DFT results

| formula | symmetry | theory | result |
|---|---|---|---|
| DyPtP | P-6m2 | r2SCAN | volume-normalized absorption cross section of a small nanosphere in water (400–700 nm) 17 μm²/μm³; volume-normalized absorption cross section of a small nanosphere in water (700–1350 nm) 8.3 μm²/μm³ |
| LiSrSnN | I4mm | r2SCAN | DOS at the Fermi level 0.21 per eV per atom |
| Pa2S5 | C2/c | r2SCAN | me* (22° from [101]) 4.0 m₀; me* (17° from [10−1]) 7.1 m₀; electron effective mass along b 9.8 m₀ |
| La8Ga2Ge | C2/m | r2SCAN | shortest La–Ge distance 3.11 Å; shortest La–Ga distance 3.22 Å |
| RbAgCaCl4 | P21/m | r²SCAN+rVV10 | average Bader charge of Rb 0.87 e; average Bader charge of Ag 0.53 e; average Bader charge of Ca 1.61 e; average Bader charge of Cl -0.75 e |
| Hg2TeSe | I-42d | r²SCAN+rVV10 | density 7.94 g/cm3 |
| Ac2ONF | P3m1 | r2SCAN | electron density-of-states effective mass 0.35 m₀; effective density of states in the conduction band at 300 K 5.1e+18 cm^-3; energy separation between the two lowest conduction bands 1.56 eV; hole effective mass 2.8 m₀; density of states effective mass of holes 4.9 m₀; effective density of states at the valence band edge at 300 K 2.7e+20 cm^-3 |
| Sr2Cu3Zn5 | P-4m2 | r2SCAN | Sr 4d partial density of states at the Fermi level per eV per Sr atom 0.66; Cu 3d partial density of states at the Fermi level per eV per Cu atom 0.068; Zn 3d partial density of states at the Fermi level per eV per Zn atom 0.006 |